The recoil ejection of InCl from the surface of reconstructed OH-terminated amorphous InGaZnO₄ after addition of HCl at 0.9 per nm² (kick along the outward normal to the group InCl as a whole, which has 5 In-O bonds to the surface and whose In lies 1.94 Å below the highest atom, 1.16 nm² cell at 0 K) was studied in RPBE on r²SCAN geometries (remark: not checked against measurements; a learned potential made the glass), where its E_removal (neutral InCl to infinite separation, unrelaxed) equals 6.07 eV. Mg on Si's site next to Ti on Si's site in 4H-SiC (space group P63mc) (4H polytype, charge 0, C1 symmetry, atom: the defect's Mg, with 4 C as neighbours) was studied in r2SCAN (remark: the ground state's spin is unsure), where its single-atom spring constant k_max along the stiffest direction with all other atoms clamped equals 13.8 eV/Å², its middle eigenvalue of the on-site force-constant matrix with all other atoms held fixed equals 10.1 eV/Å² and its lowest eigenvalue of the single-atom Hessian (all other atoms frozen) equals 8.59 eV/Å². vacancy-compensated Li-doped Pca2₁ HfO₂, Li on 6.25% of cation sites and vacancies on 4.69% of O sites (stress-free, one quasi-random Hf30Li2O61 cell, uniform polarization reversal with oxygen crossing the cation planes, through Pbcm) was studied in LDA (remark: not checked against measurements), where its energy barrier for polarization reversal equals 172.5 meV per formula unit, its energy offset of the reversed-polarization state from the starting state, without dopant migration equals 23.5 meV per formula unit and its half the switched polarization along c equals 70.4 μC/cm². The reaction Si-Si + HCl → Si-Cl + H-Si of one molecule with one Si-Si bond in a-Si:H with 10 at.% H (H₁₂Si₁₀₈ model) (at one 2.29 Å bond picked for a low transition state, with the attacked Si bonded to 4 Si, and the leaving Si to 4 Si at angles of 62°, 111° and 138° to the bond, with the molecule beside it, before it reacts) was studied in r²SCAN+rVV10 (remark: a learned potential made the glass), where its r(Si_attacked···Si_leaving) equals 2.33 Å, its interatomic distance from the attacked Si center to the Cl of the reacting molecule equals 3.16 Å, its separation between the incoming molecule's Cl and the transferred H equals 1.35 Å and its Si(leaving)–H(transferred) distance equals 2.36 Å. Within r2SCAN, carbon on the aluminum sublattice at a threading edge dislocation with b = 1/3⟨11-20⟩ in AlN (space group P6₃mc) (Burgers vector 1/3⟨11-20⟩, line along [0001], glide plane (1-100), core structure: 4 ring, one defect per 10.0 Å of line) (remark: this method missed its lab check in Si; the clean core has a lower form, which was corrected for; the core shifts or is rebuilt, so it depends on the defects' spacing) is found to have a binding energy to the dislocation in charge state +1 (positive = attractive) of 5.33 eV and a binding energy to the dislocation in charge state 0 (positive = attractive) of 5.67 eV. the O₂/anatase TiO₂(001) adsorption system with a bare substrate (coverage 0.78 per nm², intact) was studied in rev-vdW-DF2//r²SCAN+rVV10 (remark: not checked against measurements; the real surface's reconstruction is left out; the surface is metastable, as it has a lower form), where its adsorption energy (negative if bound) equals -0.13 eV. an isolated Ta adatom on Rh(110) was studied in r²SCAN+rVV10 (remark: this method missed its lab check on barriers; the adatom is metastable, as it's lower once it enters or rearranges the surface; the slab's magnetism may be an artefact), where its lowest hopping diffusion barrier equals 0.292 eV, its second-lowest directional hopping barrier for surface diffusion equals 2.175 eV and its exchange-mechanism migration barrier of the adatom at the surface equals 0.273 eV. A recoiling Se atom in WSe2 (2H polytype, bonded to 3 W, 150-atom cell at 0 K, at r2SCAN+rVV10's lattice, kicked about 3° off [0001], 47° from pointing at a bonded neighbour, on a line that passes 0.2 Å from the Se atom 3.3 Å ahead, one trajectory after a recoil of 42.8 eV) was studied in r²SCAN molecular dynamics, where its PE at 697.29 fs, referenced to the perfect lattice equals 23.49 eV, its PE at 1044.54 fs, referenced to the perfect lattice equals 18.05 eV and its PE at 1557.76 fs, referenced to the perfect lattice equals 16.05 eV. A surface Al atom (bonded to 3 O, and to Cl of the adsorbate; 0.3 Å above the adsorbate-free surface's top heavy atom; one of 3 alike) beside intact adsorbed InCl3 on pristine α-Al₂O₃(0001) (coverage 0.73 per nm²) was studied in r²SCAN on r²SCAN+rVV10 geometries, where its initial-state Bader charge of Al (no core hole) equals 2.46 e and its Bader charge on Al in the core-hole state, including the charge of the hole equals 2.88 e. Within ωB97X-D3(BJ), an intermediate of the gas-phase ligand exchange Co(Me-amd)2 + SiH2Cl2 → Co(Me-amd)Cl + SiH2ClN(C(CH3)(NCH3))(CH3) (quartet, with both the old and the new bonds; Me-amd: N,N'-dimethylacetamidinate) is found to have a fragment spin population of reactant 1 of 2.90. Within HSE06, the Au_Si–In_Si center in diamond cubic Si (charge 0, spin 1, about C3v symmetry, nucleus: Si with 4 Si at 2.34 to 2.36 Å, 3.93 Å from the atom with the most spin, mean of 6 alike) (remark: the ground state is unsure; the isotropic part lacks core polarization) is found to have a ²⁹Si Fermi contact term of -2.81 MHz and an axial spin-dipolar term b of the ²⁹Si A-tensor (A∥ = a_iso + 2b) of -1.90 MHz. A Ga atom (bonded to 3 N at 1.92 to 2.01 Å and 1 O at 2.06 Å; 1.6 Å from the defect's centre; 0.7 Å into the Al0.25Ga0.75N from the interface at the metal face (0001) of Al0.25Ga0.75N) at a Ga dangling bond (backed by three N) with added F (charge 0; at the interface at the metal face (0001) of Al0.25Ga0.75N) in a stack of Al₀.₂₅Ga₀.₇₅N with SiO₂ films on its polar faces was studied in r²SCAN ΔSCF on HSE06 geometries (remark: atoms' shifts narrowly missed their lab check; one small model of the interface; the passivant doesn't stay bonded at the defect; the defect has rebonded away from its first site), where its Ga 2p XPS chemical shift relative to the average binding energy inside defect-free Al₀.₂₅Ga₀.₇₅N equals 0.66 eV. The Ca_Ga–Va_Ga center in β-Ga₂O₃ (space group C2/m) (on the Ga site with 4 O neighbours at a mean 1.84 Å and the Ga site with 6 O neighbours at a mean 2.00 Å, net spin 0 μB at charge -2 and 1 μB at charge -3, in a metastable form at charge -2) was studied in HSE06 (remark: one charge is never the lowest (negative U); may be a broken-symmetry spin state; the pair isn't bound at some charges; an unsure charge correction; the carrier's state changes on the way, so the curve is extrapolated; the carrier changes its orbital on the way; from an extrapolated curve; such barriers missed their lab check, and real ones can be far lower), where its classical barrier for electron capture at charge state -2 (configuration-coordinate diagram) equals 0.25 eV. Within r²SCAN+rVV10 with HSE06 band edges, the point defect Co_Al in GaAlSb₂ (space group P4̄m2) (an ordered alloy, in the growth that favours it most, with chemical potentials relative to the elements of -0.6 eV for Co and -0.47 eV for Al) (remark: not checked against measurements) is found to have a formation energy (charge 0, Fermi level at VBM) of 2.07 eV, a formation energy (charge -1, Fermi level at VBM) of 2.18 eV, a formation energy (charge -2, Fermi level at VBM) of 3.43 eV and a defect formation energy at mid-gap of 1.63 eV. gaseous Sn(OH)(dmamp) (name: (1-dimethylamino-2-methyl-2-propoxo)(hydroxo)tin) was studied in G0W0@ωB97X-D3(BJ)//ωB97X-D3(BJ) (remark: not checked against measurements), where its negative of the energy of occupied level 8 relative to vacuum, counted from the highest, degenerate levels grouped equals 12.3 eV, its negative of the energy of occupied level 9 relative to vacuum, counted from the highest, degenerate levels grouped equals 12.8 eV, its negative of the energy of occupied level 10 relative to vacuum, counted from the highest, degenerate levels grouped equals 13.2 eV, its negative of the energy of occupied level 11 relative to vacuum, counted from the highest, degenerate levels grouped equals 13.7 eV, its negative of the energy of occupied level 12 relative to vacuum, counted from the highest, degenerate levels grouped equals 14.1 eV and its negative of the energy of occupied level 13 relative to vacuum, counted from the highest, degenerate levels grouped equals 14.4 eV. Within PBEsol ΔSCF on r²SCAN+rVV10 geometries, a C atom (in CH3; bonded to 3 H, and to Ga of the surface) of reacted AlMe2Cl (split into CH3AlCl (on Ga and N) and CH3 (on Ga)) on bare GaN(10-10) (coverage 1.01 per nm²) (remark: its lab check passed, but had no case like this; other products may be lower) is found to have an EB(C 1s) (adsorbate-free surface E_vac = 0, calibrated to one experimental line) of 288.21 eV. Within r2SCAN, Heᵢ diffusion in Ta₂N (space group P3̄1m) (remark: not checked against measurements; reaching this path from the most stable site may cost more) is found to have a migration barrier for 3D diffusion without ZPE correction of 0.62 eV and a 3D migration energy barrier Em with zero-point correction of 0.60 eV. Within r2SCAN, the point defect Zn_W in WC (space group P6̄m2) is found to have a net Bader charge of zinc of 0.78 e, a local magnetic moment on Zn of 0 μ_B, a relaxation volume ΔV_rel of 0.5 Å³, a minimum Zn-C distance of 2.30 Å and a minimum Zn-W distance of 2.79 Å. Within LAK with a full core hole on r²SCAN geometries, an O atom (neighbours Ga at 1.84 Å (which has 4 O), Zn at 2.00 Å (4 O), In at 2.07 Å (6 O)) in amorphous In-Ga-Zn-O (In:Ga:Zn = 1:2:1) (defect-free, quenched sample 6, 1 eV broadening, energy scale calibrated to ZnO's measured peak) (remark: such values missed their lab check; a learned potential made the glass) is found to have a leading-edge position of the O K-edge XAS at σ_abs = 0.25 Mb of 531.79 eV, an absorption-weighted mean photon energy ⟨E⟩ at the O K edge from 528 to 548 eV of 538.47 eV, an O K-edge XAS peak position (1st of 3 peaks) of 533.6 eV, an O K-edge photoabsorption peak location (no. 2 of 3) of 540.5 eV and an E_peak (O K-edge absorption, peak 3 of 3) of 546.2 eV. Within r²SCAN+rVV10 on rescaled rev-vdW-DF2 geometries, Sn in place of one Si atom in the top plane of the Si-terminated hexagonal MoSi2(10-11) surface (remark: the same calculation in rev-vdW-DF2 missed its lab check on pure metals) is found to have a substitution energy referenced to solid α-Sn and solid Si of -0.42 eV and a segregation energy ΔE_seg referenced to a like site 4.5 Å beneath the surface (negative values favour this site) of -2.53 eV. Within r2SCAN, a Ga atom (bonded to 4 O; 3.69 Å from the defect) at an O vacancy (charge 0; the missing O was bonded to 1 In and 2 Ga; nearest metals Ga at 1.6 Å, Ga at 2.1 Å, In at 2.2 Å, Ga at 3.0 Å and Ga at 3.3 Å) in amorphous In-Ga-O with In:Ga = 1:5 (remark: such values missed their lab check; a learned potential made the glass; the sign means little, as η is near 1) is found to have a C_Q (e²qQ/h) of ⁷¹Ga of 20.7 MHz and an EFG asymmetry parameter η of 0.94. Within r²SCAN ΔSCF on r²SCAN+rVV10 geometries, a C atom (in C6MoO5; bonded to Mo, and to 3 Al of the surface) of reacted Mo(CO)6 (split into C6MoO5 (on Al) and O (on Al)) on clean Al(111) (coverage 0.91 per nm²) (remark: its lab check passed, but had no case like this; other products may be lower) is found to have a C 1s BE (vs. EF, one-point calibration to experiment) of 281.37 eV. An In atom (with a share of the trapped electrons; neighbours O at 2.06, 2.13 and 2.15 Å; nearest metal In at 2.73 Å; 2.67 Å from the defect) at interstitial H (charge -1; as a hydroxyl; nearest metals Zn at 2.6 Å, In at 2.7 Å, Ga at 2.8 Å, Zn at 2.8 Å and In at 2.8 Å) in amorphous In-Ga-Zn-O (In:Ga:Zn = 5:1:6) was studied in r2SCAN (remark: such values missed their lab check, which had only other elements; a learned potential made the glass; it may ionize in a larger cell; metals trap two of the electrons, and in HSE06 such forms are almost never as stable as charge +1; the sign means little, as η is near 1), where its ¹¹⁵In quadrupolar coupling constant C_Q equals 229 MHz and its EFG asymmetry parameter η equals 0.96. A C atom (in C6H18N3Sn; bonded to 3 H and N; one of 6 alike) of the adsorbed product of the step Sn(NMe2)4 → Sn(NMe2)3* + NMe2* on pristine wurtzite ZnO(101̄0) (coverage 0.75 per nm²) was studied in HSE06 ΔSCF on r²SCAN+rVV10 geometries (remark: its lab check passed, but had no case like this; the product may have lower forms), where its EB(C 1s) (adsorbate-free surface E_vac = 0, calibrated to one experimental line) equals 291.40 eV.